Rh2Lu2Sb (space group Immm)
functional: PBEsol
bulk modulus: 129 GPa

HfYN2 (space group R-3m)
functional: PBEsol
bulk modulus: 225 GPa